crystal; space group; case; theory; remark; result
cubic SrTiPb2O6; #216; -; SevenNet-0 (machine-learned potential); -; lowest zone-centre optic mode frequency (negative when imaginary) -162.1 cm⁻¹
rhombohedral VS2H; #160; uniaxial [1-100] strain of +1%; CHGNet 0.3.0+D3(BJ) (machine-learned potential); doubtful: it relaxed to a cell whose proportions differ from the given one's by over 8%; "total energy per atom referenced to zero strain 0.333 meV per atom; uniaxial tensile stress (negative in compression) 1.157 GPa"
CoPt2PdGe4; Pm; -; r2SCAN-L; -; N(E) within ~0.2 eV of EF 0.326 states/eV per atom
monoclinic PdHCl6; #12; -; vdW-DF; -; formation energy from the elements -0.47 eV/atom
monoclinic C14H4Se12; #4; constrained to the C14H4S12 lattice; rVV10; -; hole effective mass mh* harmonically averaged over directions 0.870 m_e
CdSnAsSb; Cc; -1% uniaxial strain along [001]; mBJ; doubtful: the gap is so narrow that the bands may be crossed or inverted; theoretical minimum direct band gap 0.102 eV
orthorhombic LaY2Zn6Al6; #69; -; GGA-PBEsol; -; θD from the mean sound velocity 399.3 K
trigonal TiZrTaSe6; #156; under biaxial strain of -3% in the (0001) plane; HSE; -; N(E) within ~0.2 eV of EF 0.271 states/eV per atom